Simulation summary

Within GGA-PBEsol, K2SrSiO4 [I-42m] is found to have an average electron effective mass of 0.47 mₑ.
SrAgAsO4 [Cmcm] was studied in DFT-LDA, where its orientationally averaged effective hole mass (harmonic average) equals 1.447 mₑ.
Cu6InSb [P-6m2] was studied in HSE, where its calculated band gap equals 0.0 eV.
Within MS-B86bl, PbAs2Te4 [R-3m] (remark: doubtful: it includes the strain energy of another functional's geometry) is found to have a heat of formation of -0.1 eV atom⁻¹.
BaZrP2O8 [P-3m1] was studied in HSE, where its calculated band gap equals 5.8 eV.
Within r²SCAN, Be3SnS2Te2 [P3m1] (under an applied pressure of 6 GPa) is found to have a N(E) within ~0.2 eV of E_F of 0.197 states/eV per atom.
Nb4AlC2As [P-6m2] was studied in MACE-MPA-0 (machine-learned potential), where its atomic volume equals 15 A^3/atom.
HfVI6 [C2/m] (biaxially strained by -0.75% in the (0001) plane) was studied in DFT-LDA, where its magnetization M equals 0.0 Bohr magnetons per atom.
Within LAK, HfIrAl [F-43m] is found to have a N(E) within ~0.2 eV of E_F of 1.632 states/eV per atom and an average band velocity magnitude at E_F of 2.079 10⁵ m/s.
Ce3GaN [Pm-3m] was studied in MACE-MPA-0 (machine-learned potential), where its compression modulus equals 70 GPa.
Within HSE, Au2AgZn [P4/mmm] (under an applied pressure of 12 GPa) is found to have a lowest zone-centre optic mode frequency (negative when imaginary) of 80.63 1/cm.
Within HSEsol, Rh2NiAl [P4/mmm] is found to have a calculated band gap of 0.0 eV.
Within r2SCAN+rVV10, TiZr3SSe7 [P3m1] (remark: doubtful: it includes the strain energy of another functional's geometry) is found to have a heat of formation of -1.5 eV atom⁻¹.
Within WC, Ba2As2O7 [Imma] (remark: doubtful: it includes the strain energy of another functional's geometry) is found to have a heat of formation of -1.8 eV atom⁻¹.
Na4AuIBrCl [P2/m] (+0.8% uniaxial strain along [001]) was studied in GGA-PBEsol, where its atomic volume equals 27 A^3/atom.
MoIr3 [P63/mmc] was studied in r2SCAN+SOC, where its N(E) within ~0.4 eV of E_F equals 0.634 states/eV per atom.
ScMnCo4 [F-43m] was studied in LDA+U, where its calculated band gap equals 0.0 eV.
Ti2MoAlN2 [Imm2] (under an applied pressure of 8 GPa) was studied in GGA-PBEsol, where its atomic volume equals 11 A^3/atom.
HfAl2Si [Cmcm] was studied in r²SCAN, where its ρ equals 6.626 g/cc, its nearest-neighbor distance averaged over all atoms equals 2.595 Å, its unit-cell edge length a equals 3.751 Å, its b-axis lattice constant equals 9.377 Å, its c-axis lattice parameter equals 7.426 Å and its mean Hf-site bond distance (CN = 13) equals 2.970 Å.
Within HSE, ScAlTa2O8 [Cmmm] is found to have a unit-cell edge length a of 6.466 Å, a b-axis lattice constant of 6.717 Å, a c-axis lattice parameter of 6.119 Å, a ρ of 7.021 g/cc and a nearest-neighbor distance averaged over all atoms of 1.957 Å.
Within HSE06+D3(BJ), In5N4 [R-3m] is found to have a N(E) within ~0.2 eV of E_F of 0.069 states/eV per atom.
TiPtGa [P63/mmc] was studied in HSE, where its calculated band gap equals 0.0 eV.
AcScSeO6 [P312] (fixed AcScTeO6 cell) was studied in r2SCAN+D3(BJ), where its static k value equals 17.
LaHCl2 [R3m] was studied in rVV10, where its atomic volume equals 23 A^3/atom.